* VZrRuN3 [P-6, #174]: vdW-DF-C09 (remark: doubtful: it includes the strain energy of another functional's geometry) heat of formation -0.85 eV atom⁻¹
* Sr2ZrSnO6 [C2/m, #12]: DFT-LDA transverse sound velocity vt of the polycrystalline aggregate 3.496 km/s, Debye temperature from elastic constants 491.8 K
* CdSn5O6 [Pm, #6]: DFT-LDA harmonic mean of the directional hole effective masses 1.230 m_e
* antifluorite Li2Te [Fm-3m]: GGA-PBEsol (remark: without LO-TO splitting) top zone-centre optical mode 305 1/cm